Calculated properties

[CCSD(T)//ωB97X-D3(BJ)] SbH2⁺ + H + 2e⁻ channel in electron ionization of gaseous SbH3 (remark: not checked against measurements): thermochemical threshold energy at 0 K = 11.37 eV
[rev-vdW-DF2] HCOOH adsorbed on Rh(111) precovered with 4.0 CH3C per nm², 1.01 nm² cell (remark: this method missed its lab check on clean surfaces; an adsorbed state may be short-lived): change in adsorption energy from the clean surface (positive if weaker) = 0.00 eV
[r2SCAN+rVV10] bare Mo(110), inhibitor layer of trimethoxy(phenyl)silane (bound by SiPh(OMe)3 → SiC9H13O3* + ½ H2), 1.54 nm² cell, 0.7 molecules per nm²: fraction of the surface covered by the molecules' van der Waals spheres = 0.41, diameter of the widest opening = 6.2 Å, mean height of the molecules' top atoms above the surface = 6.3 Å
[r²SCAN] GaAs (F-43m) with Be on 3.12% of the Ga sites (6.9×10²⁰ cm⁻³), periodic array of neutral dopants, at the undoped r2SCAN lattice, no spin-orbit coupling (remark: not checked against measurements): energy of the conduction valley at L relative to the band edge (undoped host) = 0.409 eV, change on doping in the energy of the conduction valley at L relative to the band edge = -0.019 eV
[r²SCAN] amorphous mixed oxide of indium, gallium and zinc in the atomic proportions 3:1:2, Ga atom (bonded to 4 O; 3.76 Å from the defect) at an O vacancy (charge 0; the missing O was bonded to 2 In and 1 Ga; nearest metals Ga at 1.5 Å, In at 1.8 Å, In at 2.5 Å, Ga at 3.4 Å and Zn at 3.5 Å) (remark: not checked against measurements; a learned potential made the glass; with the core hole its sign may differ): initial-state Ga 1s binding-energy shift (relative to its element's mean in the defect-free film) = -0.07 eV, initial-state Ga 1s binding-energy shift (relative to the same atom without the defect) = -0.24 eV
[PBEsol on HSE06 geometries] ordered Hf0.5Zr0.5O2 (space group Pc), C_O center, polar orthorhombic phase, Hf and Zr in alternate (001) planes, charge +1, spin 1/2, on the O site with 2 Hf and 2 Zr at a mean 2.19 Å, about C1 symmetry, nucleus: Hf with 6 O at 2.02 to 2.36 Å and 1 C at 2.53 Å, 2.53 Å from the atom with the most spin (remark: this charge is never the stable one): net spin on the atom (in its Voronoi cell) = 0.040 electrons
[PBEsol + a Boltzmann size-effect model] Au2ScAl (space group Fm-3m), averaged over orientations, single crystal with fully diffuse surfaces (remark: not checked against measurements; its bulk resistivity comes from a calculation that missed its lab check; the phonons aren't converged; the lattice has imaginary phonons at 295 K in one or more functionals): thin-film resistivity at 295 K (5 nm thick) = 49.8 μΩ cm, thin-film resistivity at 295 K (10 nm thick) = 44.2 μΩ cm, thin-film resistivity at 295 K (20 nm thick) = 41.5 μΩ cm, thin-film resistivity at 295 K (50 nm thick) = 40.1 μΩ cm
[r2SCAN-D4//PBE0-D3(BJ)] gas-phase reaction AsH2(NMe2) → AsH2 + NMe2 (remark: not checked against measurements): bond dissociation enthalpy at 298 K = 200.7 kJ/mol
[transition-state theory on rev-vdW-DF2//r2SCAN+rVV10] amorphous Si3N4 film surface with NH2 and NH site densities of 4.3 and 4.3 nm⁻², respectively, reaction N-H* + Hf(OtBu)4 → N-Hf(OtBu)3* + tBuOH (Hf(OtBu)4 = tetrakis(tert-butoxo)hafnium) at a full inhibitor layer of butanal (bound by butanal → C4H8O*; 0.9 per nm²), lateral cell area 1.16 nm², under 10 Pa of gas (remark: not checked against measurements; an unconfirmed saddle; its edge-sharing tetrahedra may be unusually reactive; one patch of a glass that a learned potential made; the slab has a lower form; with estimated vibrations): log10 of the reverse rate constant in s⁻¹ (250 °C) = 7.9, log10 of the reaction probability per collision (250 °C) = -6.9
[transition-state theory on r2SCAN+rVV10] bare Ru(0001) slab, (2,4-dimethylpentadienyl)(ethylcyclopentadienyl)ruthenium adsorbed on a full inhibitor layer of trimethoxy(propyl)silane (bound by Si(nPr)(OMe)3 → SiC6H15O3* + ½ H2; 1.9 per nm²), 1.57 nm² periodic slab model (remark: not checked against measurements; with estimated vibrations): Arrhenius activation energy of molecular desorption (250 °C) = 0.65 eV, log10 of the prefactor of molecular desorption in s⁻¹ (250 °C) = 18.9, log10 of the rate constant of molecular desorption in s⁻¹ (150 °C) = 11.2, log10 of the rate constant of molecular desorption in s⁻¹ (250 °C) = 12.7
[r2SCAN+rVV10] SiMe3(NMe2) adsorbed on dried amorphous SiO2, with strained, exposed Si and 1.4 free OH per nm², coverage 0.69 per nm², intact (remark: one small patch, and a learned potential made the glass; the surface is metastable, as it has a lower form): net Bader charge on the adsorbate = 0.08 e, vacuum level shift on adsorption = -1.18 eV
[r²SCAN] amorphous InGaZnO4 of low density (4.75 g/cm³), O atom (bonded to 2 In and 1 Ga; 2.92 Å from the defect) at an O vacancy holding one H (charge -1; as H on metal; the missing O was bonded to 2 In and 1 Ga; nearest metals Ga at 1.9 Å, In at 2.0 Å, In at 2.2 Å, Zn at 3.3 Å and Zn at 3.4 Å) (remark: not checked against measurements; a learned potential made the glass; the structure isn't a minimum in HSE06; metals trap two of the electrons, and in HSE06 such forms are almost never as stable as charge +1; without the cell's charged background, about 0.2 eV higher per unit of positive charge; with the core hole its sign may differ): initial-state O 1s binding-energy shift (relative to its element's mean in the defect-free film) = -0.23 eV, initial-state O 1s binding-energy shift (relative to the same atom without the defect) = -0.10 eV
[DD-PBE0 on HSE06 geometries] monoclinic HfO2, H_i-N_i pair, charge +1, spin 1/2, about C1 symmetry, nucleus: O with 4 Hf at 2.15 to 2.27 Å, 2.58 Å from the atom with the most spin (remark: this charge is never the stable one): isotropic ¹⁷O hyperfine coupling a = -16.1 MHz, axial ¹⁷O hyperfine coupling b (A∥ = a + 2b) = -6.53 MHz, quadrupole coupling eQVzz/h of ¹⁷O = -0.73 MHz, net spin on the atom (in its Voronoi cell) = 0.037 electrons
[RPBE//rev-vdW-DF2] atomic Al adsorbed on Al/Ni-terminated NiAl(110) precovered with 12.2 Al per nm², periodic surface cell of 1.64 square nanometres (remark: the same calculation in rev-vdW-DF2 missed its lab check on clean surfaces; the surface itself rearranges): formation energy (against Al(s)) = -0.25 eV
[ωB97M-V//ωB97X-D3(BJ)] the gas-phase dissociation SiOBr2⁺ → SiBr2⁺ + O (remark: not checked against measurements): dissociation energy at 0 K = 4.31 eV
[PBEsol on r2SCAN+rVV10 geometries] a free-standing (111) film of 4 cation layers cut from polar orthorhombic (Pca21) ZrO2, polar axis c, bare (remark: not checked against measurements; includes the effect of the field from its faces' net charge): excess energy per surface area (mean of both faces, relative to the crystal) = 1.262 J/m², energy relative to the bulk monoclinic (P21/c) phase = 502.7 meV per cation
[r2SCAN + a Boltzmann size-effect model] FeSi-type PtAl, (001)-oriented single crystal, current in the (001) plane at 90° to [100], completely diffuse boundary scattering at the surfaces (remark: not checked against measurements; its bulk resistivity comes from a calculation that missed its lab check; leaves out conduction by topological surface states): square-wire resistivity at 295 K (5 nm wide) = 97.6 μΩ cm, square-wire resistivity at 295 K (10 nm wide) = 62.1 μΩ cm, square-wire resistivity at 295 K (20 nm wide) = 42.8 μΩ cm
[RPBE//r2SCAN+rVV10] initially bare TiN(100), after adsorbing 16.8 Cl per nm², reaction HCl(g) → Cl(surface) + 1/2 H2(g), 0.71 nm² cell (remark: not checked against measurements; a rebuilt layer, which a real surface needn't reach; the slab may be too thin): mean reaction energy (from zero up to this coverage) = -0.36 eV
[transition-state theory on optB88-vdW//r2SCAN+rVV10] bare W(110) slab, tetrakis(tert-butoxo)hafnium adsorbed on a full inhibitor layer of ethanol (bound by EtOH → C2H5O* + ½ H2; 6.7 per nm²), less one molecule per cell,, 1.48 nm² periodic slab model (remark: not checked against measurements; the reference layer relaxed to a lower form; with estimated vibrations): Arrhenius activation energy of molecular desorption (250 °C) = 1.09 eV, log10 of the rate constant of molecular desorption in s⁻¹ (150 °C) = 7.9, log10 of the rate constant of molecular desorption in s⁻¹ (250 °C) = 10.4, log10 of the rate constant of molecular desorption in s⁻¹ (350 °C) = 12.0
[PBEsol on rescaled r2SCAN geometries] V2AlC (space group P63/mmc), diffusion of interstitial H (remark: not checked against measurements): migration barrier for diffusion in three dimensions (without zero-point energy) = 2.16 eV, migration barrier for diffusion in three dimensions (with zero-point energy from r2SCAN) = 2.25 eV
[RPBE ΔSCF on r2SCAN+rVV10 geometries] Ir(111) (clean surface), F atom (bonded to N; one of 3 alike) of intact adsorbed NF3, surface coverage 0.98 nm⁻² (remark: not checked against measurements; at best metastable, as a reacted form is lower): core-level F 1s binding-energy shift (relative to F bonded to N in gaseous NF3, after adding the adsorbate-free surface's work function) = -3.64 eV
[HSE06 on r2SCAN geometries] amorphous mixed oxide of indium, gallium and zinc in the atomic proportions 1:1:2, Ga atom (bonded to 4 O; 2.59 Å from the defect) at interstitial H (charge -1; as H on metal; nearest metals Ga at 1.6 Å, Zn at 2.1 Å, Ga at 2.6 Å, Zn at 2.7 Å and Ga at 3.1 Å) (remark: such values missed their lab check; a learned potential made the glass; usually not the lowest form at this charge): quadrupole coupling C_Q of ⁷¹Ga = 26.2 MHz
[r2SCAN+rVV10] tetragonal (P42/nmc) ZrO2 with Y on 12.5% of the cation sites, Ti on 6.25% of the cation sites and compensating vacancies on 3.12% of the O sites, stress-free, one quasi-random Zr26Y4Ti2O62 cell: effective coordination number of O = 3.4, mean bond length of O = 2.152 Å
[GGA-PBEsol] AlN(10-10), with one NH2 on each top Al and one H on each top N, band of the antisymmetric N-H stretch of weakly hydrogen-bonded NH2 bonded to Al (4 modes per cell) at the reacting site after the step N-H* + MoO2Cl2 → N-MoO2Cl* + HCl, 0.9 nm² cell (remark: not checked against measurements; the product may have lower forms; rough, from few k-points): infrared intensity (per cell, summed over both in-plane directions) = 290 km/mol
[DD-RSH-CAM] h-BN (space group P63/mmc), Ta_i center (remark: a lower state may be missing; this method missed its lab check on levels): zero phonon line (hole capture at charge 0) = 3.78 eV, relaxation energy (hole capture at charge 0) = 0.53 eV, mean phonon energy (hole capture at charge 0) = 115 meV, lower bound on the Huang Rhys factor (hole capture at charge 0) = 4.6, classical barrier to nonradiative capture (hole capture at charge 0) = 5.01 eV, emission peak if radiative (hole capture at charge 0) = 3.25 eV
[HSE06-D3(BJ)//r2SCAN+rVV10] adsorbate-free Si0.5Ge0.5(001)-(2×1) with its in-plane lattice constrained to that of Si (−2.0%), reaction BH3(g) → BH2* + H* (dissociative adsorption) at the two atoms of one dimer (bare Ge and bare Ge), 2.36 nm² simulation cell (remark: not checked against measurements; one random arrangement of the alloy): adsorption energy before reaction (negative if bound) = -1.42 eV, reaction energy (from the separated reactants to the product) = -1.39 eV
[LDA] antipolar orthorhombic (Pbca) Hf0.5Zr0.5O2 doped with 6.25 cat.% Ce, epitaxially strained to the (111) plane of the polar phase at -3% biaxial strain, in its own lowest-energy orientation, single Hf15Zr15Ce2O64 SQS (remark: not checked against measurements): computed band gap (counting any defect levels) = 2.4 eV
[HSE] wurtzite AlN alloyed with Zn and Ge at 4.17% and 4.17% of the cation sites, respectively, σ = 0, single SQS configuration, Al44Zn2Ge2N48 (remark: this method missed its lab check): computed band gap (counting any defect levels) = 5.0 eV
[DD-PBE0] F on O's site in amorphous In-Zn oxide (In:Zn = 5:1) (remark: a learned potential made the glass; not checked against measurements; some sites trap no further electrons; some of its traps are shallow in r2SCAN, and may ionise in a larger cell): standard deviation over sites of the transition level (+1/-1) = 0.34 eV
[HSE] oxygen vacancy (V_O) in the vicinity of the Al2O3/GaN(0001) interface, interface 2 between GaN (N face, (000-1)) and amorphous Al2O3, 1.7 Å into the Al2O3, 3 Al nearest neighbours (remark: one site in one model): net spin moment (charge state +1) = 1 μB, shortest distance across the vacancy, Al-Al (charge state +1) = 3.44 Å, largest Hirshfeld spin of one atom, on Al (charge state +1) = 0.28 μB
[ωB97M-V//ωB97X-D3(BJ)] gas-phase dissociative ionization e⁻ + InMe2(OMe) → InMe2 + OCH3⁺ (rearranged) + 2 e⁻ (remark: not checked against measurements): thermochemical threshold energy at 0 K = 10.52 eV
[PBE0-D3(BJ)//ωB97X-D3(BJ)] gas-phase dissociative ionization e⁻ + Ru(allyl)Br(CO)2 → RuBr(CO)2 + allyl⁺ + 2 e⁻ (remark: not checked against measurements): thermochemical threshold energy at 0 K = 10.42 eV